Task: estimate the DFT-PBEsol result for Zr26PtP27 [Fm-3m].
Answer: magnetic moment 0.0 Bohr magnetons per atom